{"formula": "Zn₈Zr₃Sc", "sg": "No. 156", "xc": "TM", "density of states within about 0.4 eV of the Fermi level [states/eV per atom]": 0.932}
{"formula": "Ca5In", "sg": "P4/mmm", "case": "Pb substituting for In, 1 in 4", "xc": "LDA", "density of states within about 0.4 eV of the Fermi level [states/eV per atom]": 0.975}
{"formula": "WGe₂", "sg": "No. 63", "xc": "TASK", "density of states within about 0.4 eV of the Fermi level [states/eV per atom]": 0.321}
{"formula": "NiCoGe", "sg": "No. 26", "case": "neutral Ni on the Ge site (next to 3 Co and 7 Ni), 24-site supercell", "xc": "GGA-PBEsol", "density of states within about 0.4 eV of the Fermi level [states/eV per atom]": 1.009, "spin polarisation near the Fermi level [%]": -21.12, "net spin moment of the cell [μB]": 4.727, "largest spin moment on one atom [μB]": 0.787}